BC2N (space group P2221), (110) surface, 10.2 Å film by MS2 => electron affinity (EA) 4.95 eV
Al2O3 (space group R-3), Ge substituting for Al (site 1 of 3), 25% Ge by PBE0 (remark: doubtful) => computed largest gap near E_F 3.024 eV [measured: undoped Al2O3 (hR10, R-3c): band gap 8.7 eV (ceramic, >99% purity)]
Si3GeO8 (space group R-3, no. 148), substitutional Al on the Si site, 1 of 6 replaced by GGA-PBEsol => energy of substitution 0.46 eV
scrutinyite (plumbic oxide), (100) slab, 10.1 Å thick by PET-OMat-S+D3(BJ) (machine-learned potential) => γ_surf 1.32 J/m2
Zn2SSe (space group R3m), (11-20) surface, 4.0 Å film by PET-OMat-S+D3(BJ) (machine-learned potential) => γ_surf 0.49 J/m2
SnPbAl4O8 (space group Pm) by SevenNet-0+D3(BJ) (machine-learned potential) => average volume per atom 14.2 Å³/atom
GaAlP2 (space group P1, no. 1), neutral missing P atom (site 2 of 4), 32-atom supercell, referenced to the pure elements by GGA-PBEsol => energy of formation 3.75 eV
ZrPtS2Se2 (space group Pm, no. 6) by r2SCAN+D3(BJ) => effective mass of electrons 0.39 mₑ
Ge2SnSiO8 (space group Pmmm, no. 47) by r²SCAN => hole conductivity effective mass (directional harmonic mean) 1.493 mₑ
TlSe-type thallium indium selenide by r²SCAN => computed largest gap near E_F 0.860 eV, computed electronic gap between occupied and empty levels 0.860 eV [measured: band gap 1.2 eV (indirect)]
Pt2GeSi (space group Pmn21) by LDA (remark: doubtful: it includes the strain energy of another functional's geometry) => formation energy from the elements -0.61 eV atom⁻¹
Ga3Al3P5As (space group P1, no. 1), neutral missing Al atom (next to 1 As and 3 P), 24-atom supercell, referenced to the pure elements by MACE-MPA-0 (machine-learned potential) => energy of formation 3.57 eV